First-principles data

cassiterite (tin(IV) oxide), Tc on the Sn site, charge +2, spin 1/2, about D2h symmetry, nucleus: Sn with 6 O at 2.04 to 2.14 Å, 3.21 Å from the atom with the most spin, mean of 2 alike by PBEsol on HSE06 geometries (remark: the isotropic part lacks core polarization) -> a_iso(¹¹⁹Sn) -994 MHz, ¹¹⁹Sn dipolar hyperfine coupling T (A∥ = a_iso + 2T) -22.8 MHz
monoclinic hafnium dioxide (space group P2_1/c, monoclinic), complex of Sn on the Hf site and Si on the Hf site, charge -1, spin 1/2, about C1 symmetry, nucleus: Sn with 6 O at 2.05 to 2.44 Å, part of the defect and with the most spin by r²SCAN on HSE06 geometries (remark: this charge is never the stable one; the isotropic part lacks core polarization) -> a_iso(¹¹⁹Sn) -23015 MHz, ¹¹⁹Sn dipolar hyperfine coupling T (A∥ = a_iso + 2T) -119 MHz
bixbyite indium sesquioxide (space group Ia-3, cubic), complex of Sn on the In site and C on the O site, charge 0, spin 1/2, on the In site with 6 O at a mean 2.18 Å, about C1 symmetry, nucleus: Sn with 5 O at 2.09 to 2.16 Å and 1 C at 2.12 Å, part of the defect, 2.12 Å from the atom with the most spin by HSE06 (remark: the isotropic part lacks core polarization) -> a_iso(¹¹⁹Sn) 532 MHz, ¹¹⁹Sn dipolar hyperfine coupling T (A∥ = a_iso + 2T) 7.80 MHz
β-gallia (space group C2/m, monoclinic), complex of a missing Ga atom and Sn on the Ga site, charge 0, spin 1, on the Ga site with 4 O at a mean 1.84 Å and the Ga site with 4 O at a mean 1.84 Å, about C2h symmetry, nucleus: Sn with 6 O at 2.03 to 2.06 Å, part of the defect, 3.68 Å from the atom with the most spin by r²SCAN on HSE06 geometries (remark: the isotropic part lacks core polarization) -> a_iso(¹¹⁹Sn) 6.72 MHz, ¹¹⁹Sn dipolar hyperfine coupling T (A∥ = a_iso + 2T) -0.66 MHz